- Li3BN2 (space group P42/mnm): PET-OMat-S (machine-learned potential) lowest optical-branch frequency at the BZ center (negative for an imaginary mode) 111.0 cm⁻¹
- TiMo<sub>3</sub>S<sub>6</sub>Te<sub>2</sub> (space group P3m1): HSE06+D3(BJ) formation energy from the elements -0.9 eV/atom
- CsRbZn<sub>2</sub>P<sub>2</sub> (cesium rubidium zinc phosphide) (space group P-3m1): GGA-PBEsol (remark: doubtful) mean electronic dielectric constant ε<sub>∞</sub> 8.494, directionally averaged long-wavelength refractive index 2.914
- SrPdCd<sub>4</sub> intermetallic (space group P-6m2), same cell size and shape as SrPdAg<sub>4</sub>: GGA-PBEsol electronic density of states near the Fermi level (within about 0.2 eV) 0.521 states/eV per atom, direction-averaged ω<sub>p</sub> 6.191 eV, basal-plane Drude plasma energy ħω_p 5.757 eV, bare c-axis plasma frequency ω<sub>p</sub>,c 6.977 eV, ⟨ρλ⟩ (orientational average) 10.99 10⁻¹⁶ Ω m², ρλ perpendicular to the c-axis 12.62 10⁻¹⁶ Ω m²
- CaZnP (space group C2/m), +1% uniaxial strain along [010]: evGW0@r2SCAN computed band gap 1.3 eV
- FeNi3 (space group P4/mmm), on the lattice of FePt3: PBEsol+SOC net spin moment 0.1 μB/atom; vs experimental value: unstrained FeNi3 (Cu3Au type, Pm-3m): saturation moment per atom 1.2 μB (ordered, approximate)
- SnPb3Cl8 (space group Cm): TM conduction-band effective mass 0.65 m₀
- NaPtPS<sub>4</sub> (space group I4/mcm), under 1.5 GPa pressure: PET-OMAD-S+D3(BJ) (machine-learned potential) cell volume per atom 20 Å^3/atom
- Pb<sub>3</sub>Nb<sub>2</sub>O<sub>8</sub> (lead niobium oxide) (space group R-3m), same cell size and shape as Ba<sub>3</sub>Nb<sub>2</sub>O<sub>8</sub>: HSE (remark: without LO-TO splitting) maximum zone-center phonon frequency (no LO-TO splitting) 910 cm⁻¹
- LuAuO2 (space group P63/mmc): N12 incompressibility 131 GPa
- YLaAl<sub>2</sub>Si<sub>2</sub> (yttrium lanthanum aluminum silicide) (space group P-3m1): r²SCAN formation energy from the elements -0.7 eV/atom
- NbPd<sub>2</sub> intermetallic (space group Immm): GGA-PBEsol formation energy from the elements -0.5 eV/atom
- Ti<sub>2</sub>NiAu intermetallic (space group P4mm): v2-sregTM computed band gap 0.0 eV
- WVSi<sub>2</sub> (tungsten vanadium silicide) (space group P4mm): GGA-PBEsol formation energy from the elements -0.4 eV/atom
- RuRhPt<sub>2</sub> intermetallic (space group P4/mmm): r²SCAN formation energy from the elements 0.0 eV/atom
- AgGeBi (space group P3m1): PET-OMat-S (machine-learned potential) (remark: without LO-TO splitting) maximum zone-center phonon frequency (no LO-TO splitting) 164 cm⁻¹